Simulation summary

Formula	Symmetry	Case	Theory	Remark	Result	experimental value
TiAl	R-3m	-	DFT-PBE	-	density of states within about 0.2 eV of the Fermi energy 1.109 states/eV per atom; ⟨v_F⟩ 2.803 10⁵ m/s; structural energy difference relative to the P6̄m2 form 60.41 meV/atom	-
NaCl-type LaSb	-	ε_biax = +1% in the (001) plane	vdW-DF2	doubtful	density of states within about 0.2 eV of the Fermi energy 0.090 states/eV per atom	-
Ti₃MoN₄	No. 65	-	DFT-PBEsol	-	volume per atom 9 A^3/atom	-
alpha-WO₃	No. 130	pressure: 8 GPa	DFT-PBEsol	-	theoretical lowest direct bandgap 1.362 eV	WO3 (P21/c) at ambient pressure: smallest direct gap 3.5 eV (direct optical gap, photoelectrochemical)
SrMoO₂S	No. 123	-	DFT-PBEsol	-	unit cell dimension a 3.970 Å; unit cell dimension c 4.848 Å; density 5.380 g cm⁻³; mean nearest-neighbor separation 2.237 Å	-
ordered W₀.₇₅Mo₀.₂₅S₁.₇₅Se₀.₂₅	No. 156	-	PBE+D3(BJ)	-	volume per atom 18 A^3/atom	-
Sn3GeO8	P2	-	DFT-PBE	-	theoretical lowest direct bandgap 0.539 eV	-
GeS₂	-	sheet, both in-plane lattice constants changed by +0.8%	SevenNet-l3i5 (machine-learned potential)	without LO-TO splitting	maximum zone-center phonon frequency (no LO-TO splitting) 407 1/cm	-
SnSi₁₁	No. 8	ε_biax = +3% in the (001) plane	SevenNet-l3i5 (machine-learned potential)	-	volume per atom 22 A^3/atom	-
ordered MoS₀.₅Se₁.₅	-	sheet, +3% uniaxial strain along the shortest lattice vector, other dimensions fixed	HSE06@PBE	doubtful	VBM depth below vacuum 5.4 eV	-
Al₂NP	No. 160	uniaxial strain ε = +1% along [11̄00]	DFT (LDA)	without LO-TO splitting	maximum zone-center phonon frequency (no LO-TO splitting) 650 1/cm	-
rhombohedral Sb₂Se₃	-	-	DFT (LDA)	-	second-order elastic constant C44 40.76 GPa	-
NaIn3	Pm-3m	-	WC+SOC	doubtful	⟨v_F⟩ 9.925 10⁵ m/s	-
ordered Mg₀.₇₅Zn₀.₂₅O	No. 221	-	rigid-ion Morse (force field)	-	isotropic shear modulus μ (Hill approximation) 103.5 GPa; polycrystalline Young's modulus (Hill) 258.8 GPa; second-order elastic constant C11 299.8 GPa; second-order elastic constant C12 109.4 GPa; second-order elastic constant C44 109.4 GPa	-
La2Mn2O3Se2	I4/mmm	-	DFT-PBEsol	doubtful: the gap is so narrow that the bands may be crossed or inverted	theoretical lowest direct bandgap 0.296 eV	-
CdCl2-type CoCl₂	-	uniaxial strain ε = -0.8% along [112̄0]	rVV10	without LO-TO splitting	maximum zone-center phonon frequency (no LO-TO splitting) 249 1/cm	-
Si₂N₂O	No. 44	-	PBE+U	-	electron effective mass m* 0.55 m₀	-
ordered AlIn₀.₅Ga₀.₅O₃	No. 187	-	DFT-PBE	-	electron effective mass m* 0.27 m₀	-
2H-WTe2	P63/mmc	-	HSEsol	-	theoretical energy gap 1.2 eV	WTe2 (1T'): band gap 0.06 eV (monolayer, film, epitaxial, approximate, spin-orbit gap, STS and ARPES)
MoSnTe₄	No. 156	-	DFT-PBE	-	density of states within about 0.2 eV of the Fermi energy 0.679 states/eV per atom	-
Si₃N₄	No. 227	lattice fixed to that of Ge₃N₄	HSE06@PBE	-	theoretical energy gap 3.9 eV	unstrained Si3N4 (amorphous): band gap 5.0 eV (stoichiometric)
RuCo	No. 156	(0001) biaxial strain, ε_∥ = +2%, ε_⊥ = 0	DFT-PBEsol	-	theoretical energy gap 0.0 eV	-
Cs₄RhCuC₄	No. 164	ε_biax = +3% in the (112̄0) plane	DFT-PBEsol	-	theoretical lowest direct bandgap 1.001 eV	-
Au	-	-	DFT (LDA)	-	second-order elastic constant C44 37.21 GPa	C44 42 GPa (cubic, single crystal, 296.5 K)
MnNiAs₂	No. 164	ε_biax = -2.4% in the (0001) plane	DFT-PBE	not the ground state	out-of-plane strain ε_⊥ for the (0001) orientation 2.539 %	-
ordered Ba₀.₅Ca₀.₅Hf₀.₅Zr₀.₅O₃	No. 82	(100) biaxial strain, ε_∥ = +1%, ε_⊥ = 0	DFT-PBEsol	-	theoretical energy gap 3.8 eV	-
Mn2FeO3	P-3m1	-	SevenNet-l3i5 (machine-learned potential)	-	K_0 181 GPa	-
AuPd	P63/mmc	-	vdW-DF	-	density of states within about 0.2 eV of the Fermi energy 1.015 states/eV per atom	-
3R-GaSe	-	ε_biax = +2% in the (0001) plane	PBE+D3(BJ)	-	min. optical phonon freq. at Γ (imag. as negative) 55.16 1/cm	-
K₄SnS₄	No. 215	-	DFT (LDA)	doubtful	m_h* (harmonic average over directions) 5.774 m₀	-
CdZn₂	No. 191	-	DFT-PBEsol	without LO-TO splitting	maximum zone-center phonon frequency (no LO-TO splitting) 191 1/cm	-
ordered Sn₀.₂₅Ge₀.₂₅Si₀.₅O₂	No. 156	-	DFT-PBEsol	-	electron effective mass m* 0.56 m₀	-